First-principles data

Sc₂MgO in R3̄m by r²SCAN -> shear modulus μ 42 GPa, elastic modulus 107 GPa
La₂BiO₂ in I4/mmm by r2SCAN+rVV10 -> density ρ 7.39 g/cm^3, decomposition energy (negative if stable) -104 meV/atom, cohesive energy 6.30 eV per atom, DOS(E_F) 0.15 per eV per atom
ZnMoO₄ in P1̄, (001)-oriented surface by r²SCAN -> γ_surf 0.37 J/m^2
CoNi₄H in R3̄m by r²SCAN (remark: the magnetic order is undecided) -> net magnetization 0.00 μ_B/atom
LaNiO₂(O₂) in P1̄ by r2SCAN+U -> net magnetization 0.00 μ_B/atom
K₂Cu₃US₅ in Cmcm by r2SCAN+rVV10 -> density ρ 4.70 g/cm^3, decomposition energy (negative if stable) -21 meV/atom, cohesive energy 4.39 eV per atom, DOS(E_F) 0.32 per eV per atom
WCo₃ in P6̄m2 by r²SCAN -> density ρ 12.21 g/cm^3, decomposition energy (negative if stable) 305 meV/atom, cohesive energy 5.23 eV per atom, DOS(E_F) 0.93 per eV per atom
Zn5Te4Se in P3m1 by r²SCAN -> density ρ 5.55 g/cm^3, decomposition energy (negative if stable) 23 meV/atom, cohesive energy 2.50 eV per atom
YPtGe2 in Immm by r²SCAN -> E_f -0.94 eV per atom
Mg₃FeGe₂O₈ in Pmc2₁ by r2SCAN+U, with HSE06's ε∞ -> highest Γ-point phonon frequency including LO–TO splitting 862 cm^-1, reciprocal effective permittivity for polarons (1/ε∞ − 1/ε0) 0.195
AgZn₂GaO₄ in I4̄2m, (102)-oriented surface by r²SCAN -> γ_surf 1.07 J/m^2
YbZn2P2 in P-3m1 by r²SCAN -> net magnetization 0.00 μ_B/atom